{"compound": "Rb2ErCl5", "space_group": "Pnma, #62", "method": "r2SCAN+rVV10", "remark": "4f moments left out", "magnetization M [μB per atom]": 0.0}
{"compound": "antiperovskite Mg3BiN", "system": "temperature: 300", "method": "r2SCAN+rVV10", "maximum directional lattice thermal conductivity at 300 K from the Boltzmann transport equation with r2SCAN [W/(m K)]": 6.98, "κL (avg., isotopically pure, 300 K, r2SCAN-BTE) [W/(m K)]": 7.13, "four-phonon (4ph) share of scattering among the phonons responsible for heat transport at 300 K from the Peierls–Boltzmann equation in r2SCAN [%]": 6.2, "thermal-conductivity-weighted median phonon mean free path at 300 K from r2SCAN BTE calculations [nm]": 32.1, "a-axis lattice thermal conductivity at 300 K (r2SCAN, phonon BTE) [W/(m K)]": 6.98, "b-axis κl at T = 300 K obtained by solving the BTE with the r²SCAN functional [W/(m K)]": 6.98}